First-principles data

compound  system  functional  remark  H binding energy relative to interstitial H 4.6 Å into a-Al₂O₃, positive if bound, E_F at midgap of a-HfO₂ [eV]
near-interfacial V_O defect with one H atom added, a-HfO₂ on a-Al₂O₃  0.1 angstroms inside the Al₂O₃ (amorphous) from interface 1  HSE06  one site in one model; a lower structure may be missing; the passivant doesn't stay bonded at the defect; binding against interstitial H probably comes from the glass's unlike sites, not an attraction; its depth differs with its charge; not checked against measurements  0.47